Calculated properties

[r²SCAN] Pt2AuS4 (P2/m): m_e* = 0.33 m0
[r²SCAN] Sc4N2Se3 (C2/m): m_e* = 1.00 m0
[r2SCAN+U] Ba2SmUO6 (I4/m): m_e* = 2.60 m0
[r2SCAN+rVV10] Cs4Pm3YS8 (R-3m): m_e* = 0.50 m0
[r2SCAN+rVV10] C13H11ClF2N2O3 (P-1): m_e* = 3.00 m0
[r²SCAN] SrPuO2(SeO3)2 (P-1): m_e* = 39.00 m0
[r²SCAN] LiIO4 (P21/c): m_e* = 0.73 m0
[r²SCAN] AgVTeO5 (P21/c): m_e* = 4.20 m0
[r²SCAN] Tl3Sc(AsO4)2 (P-3m1): m_e* = 0.47 m0
[r2SCAN+U] CaCoSnO4 (Imma): m_e* = 0.40 m0
[r2SCAN+U] Ac3WO7 (Cmcm): m_e* = 1.30 m0
[r2SCAN+U] ZnMnP2O7 (P-1): m_e* = 0.49 m0
[r²SCAN] K6CdF8 (Fm-3m): m_e* = 0.62 m0
[r2SCAN+rVV10] Pr4O3I4 (Pmm2): m_e* = 0.94 m0
[r²SCAN] Ba2Cu2O5 (Pna21): m_e* = 7.00 m0
[r2SCAN+rVV10] C30H34N8O8 (P-1): m_e* = 22.00 m0
[r2SCAN+rVV10] PuOCl2 (Immm): m_e* = 3.40 m0
[r²SCAN] Rb4MgH6 (P4/mnc): m_e* = 0.53 m0
[r2SCAN+rVV10] Tl3La3ZrS8 (R-3m): m_e* = 0.90 m0
[r2SCAN+rVV10] CaMgSnCl6 (P-31c): m_e* = 1.20 m0
[r2SCAN+U+rVV10] RbZnVCl6 (C2): m_e* = 27.00 m0
[r2SCAN+rVV10] BaSn2Te3 (C2/c): m_e* = 0.36 m0
[r²SCAN] Ac3Mg2TaO9 (P-3m1): m_e* = 0.79 m0
[r²SCAN] Na3RhH6 (Pnma): m_e* = 0.63 m0